compound  system  theory  remark  average Os–O(oxo) bond length [Å]  ⟨r(Os–OH2)⟩ [Å]  number of solute–outer water hydrogen bonds with the solute as donor  count of accepted hydrogen bonds from outer-sphere water
[OsO4(H2O)] species in an aqueous medium  trigonal-bipyramidal geometry, singlet state  B3LYP-D4/C-PCM with 12 explicit outer waters  a relaxation didn't converge  1.710  2.496  2  1